| Compound | Symmetry | System | Theory | Remark | Result | measured |
|---|---|---|---|---|---|---|
| beta-potassium chromate | - | - | GGA-PBEsol | - | energy of formation -2.06 eV per atom | formation enthalpy = -1403.7 kJ/mol (298 K) |
| SmAlO3 | Pnma | on the r2SCAN+D4 structure | r²SCAN | of the electrons alone, at long wavelengths | refractive index 2.02; birefringence 0.0408 | - |
| cubic gallium arsenide | - | on the r2SCAN structure | QSGW | - | calculated least direct gap 1.74 eV | band gap = 1.4 eV (300 K) |
| Ba2TiO4 | P21/c | - | LDA | - | lattice constant a 6.028 Å; lattice constant b 7.533 Å; lattice constant c 11.581 Å; cell angle β 117.22 degrees | - |
| 1T-VSe2 | P-3m1 | - | optB86b-vdW | - | spin moment of V 0.57 μB | - |
| beta-MgMoO4 | C2/m | - | vdW-DF-cx | - | energy of formation -2.37 eV per atom | formation enthalpy = -329.9 kcal/mol (298 K) |
| inverse spinel magnesium ferrite | Imma | - | PBE+U | - | energy of formation -2.06 eV per atom | MgFe2O4 (Fd-3m): formation enthalpy = -341.4 kcal/mol (298 K) |
| PrScO3 | Pnma | - | r²SCANh | 4f levels left out | calculated band gap 5.83 eV | band gap = 4.74 eV |